crystal; case; theory; remark; bare-substrate work function [eV]
clean Ir(111) single-crystal surface; ordered monolayer of the sulfonic acid C6H6O3S (R-SO3H → RSO3* + ½ H2, R = phenyl), packing density 3.93 molecules/nm², 2 per supercell; BEEF-vdW on rev-vdW-DF2 geometries; not checked against measurements; 5.71
bare Al(111); ordered monolayer of the thiol C11H25NS (R-SH → RS* + ½ H2, R = 11-aminoundecyl), 4.84 molecules per nm², 1 per cell; optB88-vdW on rev-vdW-DF2 geometries; "not checked against measurements; noisy by about 0.05 eV"; 4.26
bare Ta(110); ordered monolayer of the phosphonic acid C7H9O3P (R-PO(OH)2 → RPO3H* + ½ H2, R = benzyl), 5.21 molecules per nm², 2 per cell; optB88-vdW on rev-vdW-DF2 geometries; "not checked against measurements; noisy by about 0.05 eV"; 4.99